First-principles data

With r2SCAN meta-GGA, we obtain for RhZnGa2 [Cmcm] an average partial charge on rhodium by Bader partitioning of -0.90 e, an average partial charge on zinc by Bader partitioning of 0.35 e and an average partial charge on gallium by Bader partitioning of 0.27 e. With r2SCAN meta-GGA, we obtain for cubic Zn28In [I-43m] an average partial charge on zinc by Bader partitioning of -0.01 e and an average partial charge on indium by Bader partitioning of 0.24 e. With r2SCAN meta-GGA, we obtain for tetragonal Mg4FeRh5 [P4/mmm] an average partial charge on magnesium by Bader partitioning of 1.58 e, an average partial charge on iron by Bader partitioning of 0.69 e and an average partial charge on rhodium by Bader partitioning of -1.41 e. With r²SCAN+rVV10, we obtain for monoclinic C10H12N2O5 [P21] an average partial charge on carbon by Bader partitioning of 0.64 e, an average partial charge on hydrogen by Bader partitioning of 0.17 e, an average partial charge on oxygen by Bader partitioning of -1.17 e and an average partial charge on nitrogen by Bader partitioning of -1.32 e. Calculations on orthorhombic FrLi2At3 [Cmcm] with r²SCAN+rVV10 yield an average partial charge on francium by Bader partitioning of 0.83 e, an average partial charge on lithium by Bader partitioning of 0.88 e and an average partial charge on astatine by Bader partitioning of -0.86 e. With r2SCAN meta-GGA, we obtain for Pd6Au3Sb [P21/m] an average partial charge on palladium by Bader partitioning of -0.06 e, an average partial charge on gold by Bader partitioning of -0.13 e and an average partial charge on antimony by Bader partitioning of 0.71 e. With r2SCAN meta-GGA, we obtain for Ni2CuAl [Cmmm] an average partial charge on nickel by Bader partitioning of -0.87 e, an average partial charge on copper by Bader partitioning of -0.12 e and an average partial charge on aluminum by Bader partitioning of 1.86 e. With r2SCAN meta-GGA, we obtain for orthorhombic V6AlSb [Amm2] an average partial charge on vanadium by Bader partitioning of 0.23 e, an average partial charge on aluminum by Bader partitioning of -0.12 e and an average partial charge on antimony by Bader partitioning of -1.29 e. Calculations on trigonal Ta2NbTe4Se2 [P3m1] with r²SCAN+rVV10 yield an average partial charge on tantalum by Bader partitioning of 1.27 e, an average partial charge on niobium by Bader partitioning of 1.57 e, an average partial charge on tellurium by Bader partitioning of -0.62 e and an average partial charge on selenium by Bader partitioning of -0.81 e. With r²SCAN+rVV10, we obtain for orthorhombic BaLa3Se4 [Cmmm] an average partial charge on barium by Bader partitioning of 1.26 e, an average partial charge on lanthanum by Bader partitioning of 1.59 e and an average partial charge on selenium by Bader partitioning of -1.51 e. Calculations on rhombohedral Zr2Mn3Ga [R-3m] with r2SCAN meta-GGA yield an average partial charge on zirconium by Bader partitioning of 1.12 e, an average partial charge on manganese by Bader partitioning of -0.44 e and an average partial charge on gallium by Bader partitioning of -0.93 e. With r²SCAN+rVV10, we obtain for monoclinic Sn5Se4 [P21/c] an average partial charge on tin by Bader partitioning of 0.67 e and an average partial charge on selenium by Bader partitioning of -0.84 e. Calculations on monoclinic C22H18O6 [C2] with r²SCAN+rVV10 yield an average partial charge on carbon by Bader partitioning of 0.26 e, an average partial charge on hydrogen by Bader partitioning of 0.07 e and an average partial charge on oxygen by Bader partitioning of -1.18 e. Calculations on monoclinic Co2MnSe6 [C2/m] with r²SCAN+rVV10 yield an average partial charge on cobalt by Bader partitioning of 0.54 e, an average partial charge on manganese by Bader partitioning of 1.09 e and an average partial charge on selenium by Bader partitioning of -0.36 e. With r2SCAN meta-GGA, we obtain for trigonal Mg3Ni4Sn2 [P-3m1] an average partial charge on magnesium by Bader partitioning of 1.57 e, an average partial charge on nickel by Bader partitioning of -0.98 e and an average partial charge on tin by Bader partitioning of -0.39 e. With r2SCAN meta-GGA, we obtain for Tl3Pu2VS6 [C2/m] an average partial charge on thallium by Bader partitioning of 0.60 e, an average partial charge on plutonium by Bader partitioning of 1.82 e, an average partial charge on vanadium by Bader partitioning of 1.49 e and an average partial charge on sulfur by Bader partitioning of -1.15 e.